CaV2O6 (Pbcn), (310) surface / r²SCAN / specific surface energy: 0.60 J/m²
Zn8ScTi7F48(01-12) surface (#148) / r²SCAN / specific surface energy: 0.33 J/m²